With RPA, on RPBE's structures, we obtain for the (001) surface of CaNi2Ge2 (#139) an E_ads^RPA(CO) of -0.47 eV.

Calculations on the (001) surface of Sr3Rh8B6 (#69) with RPA, on RPBE's structures yield an E_ads^RPA(CO) of -1.74 eV.

With RPA, on RPBE's structures, we obtain for the (20-1) surface of TiTaMo (#12) an E_ads^RPA(CO) of -2.21 eV.

Calculations on the (10-11) surface of La2Rh3Cu (#166) with RPA, on RPBE's structures yield an E_ads^RPA(CO) of -2.06 eV.

Calculations on the (001) surface of HfTi2AlN (#63) with RPA, on RPBE's structures yield an E_ads^RPA(CO) of -2.51 eV.

With RPA, on RPBE's structures, we obtain for the (001) surface of V2Ru3Be (#123) an E_ads^RPA(CO) of -1.57 eV.

Calculations on the (001) surface of TaNiB2 (Pnma) with RPA, on RPBE's structures yield an E_ads^RPA(CO) of -1.41 eV.

With RPA, on RPBE's structures, we obtain for the (0001) surface of Sr2PtGa (#160) an E_ads^RPA(CO) of -0.32 eV.

With RPA, on RPBE's structures, we obtain for the (100) surface of Pd3Pt4Zn (#12) an E_ads^RPA(CO) of -1.43 eV.

With RPA, on RPBE's structures, we obtain for the (001) surface of W2Mo (#69) an E_ads^RPA(CO) of -1.52 eV.

With RPA, on RPBE's structures, we obtain for the (001) surface of RbZn2Sb2 (#139) (remark: relaxed again to a volume 10% larger than its try's) an E_ads^RPA(CO) of -0.07 eV.

Calculations on the (100) surface of LaPd2Ga (#62) with RPA, on RPBE's structures yield an E_ads^RPA(CO) of -0.90 eV.

Calculations on the (100) surface of Hf3Si2 (#127) with RPA, on RPBE's structures yield an E_ads^RPA(CO) of -2.80 eV.

Calculations on the (112) surface of TiRhAl5 (#123) with RPA, on RPBE's structures yield an E_ads^RPA(CO) of -1.45 eV.

With RPA, on RPBE's structures, we obtain for the (010) surface of SrMg3Ga (P21/m) an E_ads^RPA(CO) of -0.74 eV.

With RPA, on RPBE's structures, we obtain for the (110) surface of B2 HfRu (#221) an E_ads^RPA(CO) of -1.89 eV.

With RPA, on RPBE's structures, we obtain for the (110) surface of Ir5Sn7 (#107) an E_ads^RPA(CO) of -1.83 eV.

Calculations on the (110) surface of chalcopyrite-type ZnSnSb2 with RPA, on RPBE's structures yield an E_ads^RPA(CO) of -0.06 eV.

With the study of adsorption in the RPA (on RPBE's orbitals and r2SCAN's structures), we obtain for the (001) surface of TiGeSb (#129) (sites: 2) an E_ads^RPA(CO) of -0.25 eV.

With RPA, on RPBE's structures, we obtain for the (0001) surface of MgTa2N3 (#193) an E_ads^RPA(CO) of -1.57 eV.

With RPA, on RPBE's structures, we obtain for the (10-10) surface of Pt3Bi4S2 (#157) (sites: 2) (remark: relaxed again to a volume 13% larger than its try's) an E_ads^RPA(CO) of -0.76 eV.

Calculations on the (111) surface of ZrRh2Au (#123) (sites: 1) with RPA, on RPBE's structures yield an E_ads^RPA(CO) of -1.82 eV.

With RPA, on RPBE's structures, we obtain for the (0001) surface of Hf2InC MAX phase (#194) an E_ads^RPA(CO) of -2.38 eV.

Calculations on the (001) surface of NaSrHg (#139) with RPA, on RPBE's structures (remark: relaxed again to a volume 12% larger than its try's) yield an E_ads^RPA(CO) of -0.16 eV.

With RPA, on RPBE's structures, we obtain for the (001) surface of CaNi2Hg (Pmma) (remark: relaxed again to a volume 8% larger than its try's) an E_ads^RPA(CO) of -0.25 eV.

Calculations on the (0001) surface of WRu3 (#194) (sites: 2) with RPA, on RPBE's structures yield an E_ads^RPA(CO) of -1.54 eV.

Calculations on the (001) surface of Zr2AlSi (#38) with RPA, on RPBE's structures yield an E_ads^RPA(CO) of -1.50 eV.

Calculations on the (0001) surface of Ti4CN3 (R-3m) (sites: 1) with RPA, on RPBE's structures yield an E_ads^RPA(CO) of -1.99 eV.

Calculations on the (001) surface of Hf2CuSi2 (#12) with RPA, on RPBE's structures yield an E_ads^RPA(CO) of -0.89 eV.

Calculations on the (112) surface of CaZn2Ge2 (#139) with RPA, on RPBE's structures yield an E_ads^RPA(CO) of -0.36 eV.

Calculations on the (31-1) surface of Ce2Mo2C3 (#12) with RPA, on RPBE's structures yield an E_ads^RPA(CO) of -1.44 eV.

Calculations on the (0001) surface of Nb3GaC2 (#194) with RPA, on RPBE's structures yield an E_ads^RPA(CO) of -2.13 eV.